Simulation summary

Hf2Au2CuZnAl2 [P-4m2] was studied in DFT (PBEsol), where its B0 equals 144 GPa.

BSi2As [I-42d] (biaxial ε∥ = +0.5%, (100) plane) was studied in MACE-MPA-0 (machine-learned potential) (remark: without LO-TO splitting), where its highest optical phonon frequency at Γ equals 420 cm⁻¹.

SrPtAs [I41md] was studied in SCAN, where its mean atomic volume equals 22.7 Å³ per atom.

Within DFT (PBEsol), MnFe2Ni [R-3m] (remark: doubtful) is found to have a D(E) averaged from about 0.2 eV below to about 0.2 eV above EF of 1.291 states/eV per atom, an average Fermi velocity of 2.922 10⁵ m/s, a spin polarisation near the Fermi level of -8.53 % and a largest on-site spin moment of 1.368 μB.

Mg4PtAu3Sb4 [P-43m] was studied in r2SCAN meta-GGA, where its mean atomic volume equals 22.0 Å³ per atom.

Within AM05, ZrRuZn [P-62m] (remark: doubtful: it includes the strain energy of another functional's geometry) is found to have a ΔHf of -0.34 eV atom⁻¹.

NaAlTe2 [R-3m] was studied in DFT (PBEsol) (remark: without LO-TO splitting), where its highest optical phonon frequency at Γ equals 314 cm⁻¹.

Within HLE17, Rb2PdO2 [Cmc2_1] (using the K2PdO2 cell parameters) is found to have a computed minimum direct band gap of 1.672 eV.

Cd2Zn3S4Se [I-4m2] was studied in r2SCAN meta-GGA, where its lowest optical phonon frequency at Γ (imaginary shown as negative) equals 34.53 cm⁻¹, its average high-frequency dielectric constant equals 5.735 and its n∞ (orientational average) equals 2.395.

Within r2SCAN meta-GGA, LiIn2BiS2 [I-4m2] is found to have a D(E) averaged from about 0.2 eV below to about 0.2 eV above EF of 0.135 states/eV per atom.

Ga3P2As [P3m1] (biaxial ε∥ = -3%, (0001) plane) was studied in r2SCAN meta-GGA, where its mean atomic volume equals 20.1 Å³ per atom.

Within HLE16, Cd4SiGeO8 [F-43m] is found to have a CBM effective mass of 0.30 mₑ.